Calculated properties

CsBa2Pd2Si15 (Imma), no spin / r2SCAN meta-GGA / mass per unit volume 4.04 g cm⁻³ / E_coh 4.35 eV/atom / DOS(EF) 0.317 per eV per atom
NaSbTe2 (R-3m), carriers: electrons / PBEsol, with HSE06's band energies / m*_DOS (electrons, HSE06 bands) 0.25 m0
CuPt2TiO7 (P-1) / r2SCAN+U / largest local moment 0.68 Bohr magnetons / volume magnetization μ0M 0.00 T / energy of the lowest non-ferromagnetic order relative to the ferromagnetic state -1 meV per magnetic atom
LuHf7Os8 (Pm-3m) / r2SCAN meta-GGA / computed E_gap 0.0 eV
CuCdAuSiTe4 (Pc) / AMSET without the carriers' screening of phonons (r2SCAN's bands fitted to HSE06's, with spin-orbit coupling) / relative contribution of polar optical phonons to electron scattering in the pure crystal at 300 K 94 % / ratio of the maximum n-type power factor along the best axis to the worst-axis power factor at the same carrier concentration (AMSET, 300 K) 1.3 / peak n-type thermoelectric power factor S²σ at 300 K along the most favorable axis, from AMSET 7.1 μW/(cm K²) / AMSET n-type conductivity at 300 K for n = 10¹⁹ cm⁻³ 730 S/cm / electron mobility at n = 10¹⁹ cm⁻³ and 300 K (AMSET) 455 cm2/V·s
KGa5SnP6 (R3m) / HSE06 hybrid DFT / E_f -0.5 eV/atom
LiVO3 (R-3) / r2SCAN+rVV10 / shear modulus 59 GPa / Young's modulus E 150 GPa
CdCrTe2 (I-42d) / r2SCAN meta-GGA / E_f -0.3 eV/atom